{"formula": "Ca3BiRu4O14", "sg": "R-3m", "xc": "DFT-r2SCAN", "minimum Ru–O interatomic distance [angstrom]": 1.94, "minimum Bi–O interatomic distance [angstrom]": 2.16, "minimum Ca–O interatomic distance [angstrom]": 2.22}
{"formula": "Bi2MnPtO8", "sg": "Cmmm", "xc": "DFT-r2SCAN", "rigidity modulus [GPa]": 61.6, "Young's modulus (Y) [GPa]": 165, "lateral contraction ratio ν": 0.34, "calculated density [g/cm³]": 8.84, "bulk modulus B [GPa]": 167, "universal anisotropic index": 2.9}
{"formula": "Mn3O6Rb", "sg": "No. 12", "xc": "r2SCAN+U", "Néel temperature [K]": 51, "magnetic transition temperature (MFA) [K]": 131, "Curie-Weiss temperature θCW [K]": 41, "energy span of the magnon dispersion [meV]": 30, "maximum spin-wave velocity [km s⁻¹]": 2.3, "slowest magnon speed [km s⁻¹]": 0.30}
{"formula": "AgCuHgSnTe4", "sg": "No. 82", "xc": "r2SCAN+rVV10", "ΔEf [eV atom⁻¹]": -0.15}
{"formula": "CaMgPd4Sn2", "sg": "No. 166", "xc": "DFT-r2SCAN", "K0 [GPa]": 76}
{"formula": "Nb5Ta6W", "sg": "No. 71", "xc": "DFT-r2SCAN", "unscreened plasma frequency [eV]": 7.30, "rms electron group velocity at EF [×10⁵ m/s]": 5.51, "ρλ [×10⁻¹⁶ Ω m²]": 5.41, "minimum plasma frequency [eV]": 6.53, "ħω_p (max) [eV]": 8.05, "ρλ along the most favorable axis [×10⁻¹⁶ Ω m²]": 4.43}
{"formula": "AsBiRu", "sg": "No. 14", "xc": "DFT-r2SCAN", "size of the Bi NMR quadrupolar coupling CQ [MHz]": 605, "highest Bi NQR frequency [MHz]": 98.7, "EFG Vzz (As) [×10²¹ V/m²]": -14.5, "EFG asymmetry (As)": 0.88, "size of the As NMR quadrupolar coupling CQ [MHz]": 109, "highest As NQR frequency [MHz]": 61.2}
{"formula": "Y2Pd3Au2", "sg": "C2/m", "xc": "DFT-r2SCAN", "density of states at the Fermi energy [per eV per atom]": 0.34}
{"formula": "Cu6InPd12", "sg": "No. 148", "xc": "DFT-r2SCAN", "4d orbital population per Pd atom (occupied states)": 9.4, "occupied Pd 4d band center relative to the Fermi level [eV]": -2.56, "3d orbital population per Cu atom (occupied states)": 9.8, "occupied Cu 3d band center relative to the Fermi level [eV]": -2.08, "5s orbital population per In atom (occupied states)": 1.1, "occupied In 5s band center relative to the Fermi level [eV]": -6.57}
{"formula": "BaU4O10", "sg": "I4/mmm", "xc": "r2SCAN+U", "interband imaginary permittivity ε″ at 0.5 eV": 4.3, "interband imaginary permittivity ε″ at 0.75 eV": 1.8, "interband imaginary permittivity ε″ at 1 eV": 2.3, "interband imaginary permittivity ε″ at 1.25 eV": 1.6, "interband imaginary permittivity ε″ at 1.5 eV": 1.4, "interband imaginary permittivity ε″ at 2 eV": 0.80}
{"formula": "AgAuCl6Rb", "sg": "No. 1", "xc": "r2SCAN+rVV10", "minimum Au–Cl interatomic distance [angstrom]": 2.29, "minimum Ag–Cl interatomic distance [angstrom]": 2.38, "minimum Rb–Cl interatomic distance [angstrom]": 3.18}
{"formula": "Ra6BiBr8", "sg": "R-3", "xc": "r2SCAN+rVV10", "atomic volume [Å^3/atom]": 43.0}